First-principles data

intermetallic ZrPdNiGa (space group F-43m) by LDA → density of states within about 0.2 eV of the Fermi energy 0.735 states/eV per atom, average vF 3.595 10⁵ m/s